rhombohedral Sb₈Se₃ in R3̄m, #166 | r2SCAN+rVV10 | volume per atom: 29 Å³ per atom
Lu4Hf3O12 in P-1, temperature: 300, mass of: Lu, mass: 45.0 | Boltzmann equation in the hybrid HSE06, with Lu's mass set to 45 | direction-averaged lattice thermal conductivity κ_lat at 300 K from the HSE06 phonon BTE with one element's atomic mass altered: 2.57 W m-1 K-1 | largest eigenvalue of the κl tensor at 300 K (Peierls–Boltzmann equation, HSE06, mass of one species rescaled): 3.06 W m-1 K-1 | HSE06 Boltzmann-transport lattice thermal conductivity κl along the poorest-conducting direction at 300 K after mass substitution on one element: 2.16 W m-1 K-1 | κL,max/κL,min at 300 K (HSE06 phonon BTE, mass of one element altered): 1.42 | HSE06-BTE mean phonon thermal conductivity κph at 300 K with no isotope disorder and the mass of one element substituted: 2.58 W m-1 K-1 | mean frequency-normalised phonon broadening at 300 K from HSE06 Boltzmann transport with one element's atomic mass artificially changed: 2.83 %